DFT results

CdMnS2 in Cm, no. 8 | LDA (remark: doubtful: it includes the strain energy of another functional's geometry) | ΔHf: -0.63 eV atom⁻¹
Ba2LaPaO6 in Fm-3m | PBEsol | ΔHf: -3.26 eV atom⁻¹
GaAlN2 in Pm | PBE | ΔHf: -0.92 eV atom⁻¹
Cl6NaPb2Rb in P4/mmm, no. 123 | revPBE+D3(BJ) (remark: doubtful: it includes the strain energy of another functional's geometry) | ΔHf: -1.43 eV atom⁻¹
GeO8SiZr2 in I-4, no. 82 | PW91 (remark: doubtful: it includes the strain energy of another functional's geometry) | ΔHf: -2.82 eV atom⁻¹
La2O9Ti3Y in P4/mmm, no. 123 | PBE | ΔHf: -3.10 eV atom⁻¹
Ni2PtRuSi4 in Pm, no. 6 | LDA | ΔHf: -0.64 eV atom⁻¹
perovskite-type CMn4 | r²SCAN (remark: doubtful) | ΔHf: 0.07 eV atom⁻¹
GeS2Se2Si in C2, no. 5, C2 ordering, 50% unlike pairs | PET-OMAD-S (machine-learned potential) | ΔHf: -0.40 eV atom⁻¹
Y2O3 in R-3c | r²SCAN (remark: doubtful: it includes the strain energy of another functional's geometry) | ΔHf: -3.83 eV atom⁻¹; vs expt.: Y2O3 (Ia-3): formation enthalpy -1900 kJ/mol (298 K)
ordered GaSe0.5S0.5 in P-6m2, no. 187 | optB88-vdW (remark: doubtful: it includes the strain energy of another functional's geometry) | ΔHf: -0.67 eV atom⁻¹
As3Ga2In3P2 in R3m, no. 160 | optB88-vdW (remark: doubtful: it includes the strain energy of another functional's geometry) | ΔHf: -0.23 eV atom⁻¹
HfN6Ru2Zr3 in P-3m1, no. 164 | PBE | ΔHf: -0.74 eV atom⁻¹
FeH4Ni in Cmmm, no. 65 | PBE | ΔHf: 0.16 eV atom⁻¹
CoCuNi in I4mm, no. 107 | PET-OMat-S (machine-learned potential) | ΔHf: 0.06 eV atom⁻¹
ReS4W in P-6m2, no. 187 | PBE+D3(BJ) | ΔHf: -0.65 eV atom⁻¹
As8Mg4SiSn3 in P3m1, no. 156 | MS2 (remark: doubtful: it includes the strain energy of another functional's geometry) | ΔHf: -0.25 eV atom⁻¹
CoHgZr4 in I422, no. 97 | MACE-MPA-0 (machine-learned potential) | ΔHf: -0.08 eV atom⁻¹
HgZr3 in Pm-3n, no. 223 | LDA | ΔHf: -0.38 eV atom⁻¹
MnZn3 in Pm-3m, no. 221 | SevenNet-0 (machine-learned potential) (remark: not the ground state) | ΔHf: 0.00 eV atom⁻¹
TaSi3C2Ge2 in Pm | LAK (remark: doubtful: it includes the strain energy of another functional's geometry) | ΔHf: 0.35 eV atom⁻¹
ErMn4C4 in P42/nmc | PBE | ΔHf: 0.07 eV atom⁻¹
C8Li2Pd3S in R-3m, no. 166 | r²SCAN (remark: doubtful: it includes the strain energy of another functional's geometry) | ΔHf: 1.52 eV atom⁻¹
aluminum tantalate in Cmmm, no. 65 | r²SCAN | ΔHf: -3.19 eV atom⁻¹
GeHf2N4 in Pm | PBEsol (remark: doubtful: it includes the strain energy of another functional's geometry) | ΔHf: -0.97 eV atom⁻¹
CoMnSn2 in P2/m, no. 10 | PBE (remark: doubtful: it includes the strain energy of another functional's geometry) | ΔHf: -0.03 eV atom⁻¹
MnFePtNi9 in P4mm | PBEsol | ΔHf: -0.07 eV atom⁻¹
B5N2P3 in R3m, no. 160 | LDA | ΔHf: -0.44 eV atom⁻¹
zinc tungstate in P2/c, no. 13 | PBE | ΔHf: -1.93 eV atom⁻¹; vs expt.: formation enthalpy -1235 kJ/mol (298 K)
Al3GaO12Zn6 in Cm, no. 8 | PBE+D4 (remark: doubtful: it includes the strain energy of another functional's geometry) | ΔHf: -2.03 eV atom⁻¹
ordered PtS0.5Se1.5 in P3m1, no. 156 | rev-vdW-DF2 | ΔHf: -0.40 eV atom⁻¹
MoSe4V in P-6m2, no. 187 | rev-vdW-DF2 | ΔHf: -0.70 eV atom⁻¹